At the DD-r2SCAN level, the (P_Si + v_Si) complex in quartz (SiO2) (P3_221, #154) (net spin 0 μB at charge -1 and 1 μB at charge -2) (remark: a lower electronic state was found; one charge is never the lowest (negative U); one vibration describes it poorly; such values missed their lab check) shows a Huang Rhys factor (charge -1, from the geometry of charge -2) of 130, an effective phonon energy (charge -1, along the -1/-2 configuration coordinate) of 38 meV, a Huang Rhys factor (charge -2, from the geometry of charge -1) of 220 and an effective phonon energy (charge -2, along the -1/-2 configuration coordinate) of 20 meV.